Simulation summary

DFT-PBE run on Ni2GeSi (P2_1/m) finished: V/N = 13.0 Å3/atom